DFT results

ZnNi5 (P6/mmm) by PET-OMat-S (machine-learned potential) -> elastic Debye temperature 415.8 K
InGa3PNSb2 (Pmm2) by r2SCAN meta-GGA -> energy of formation 0.0 eV/atom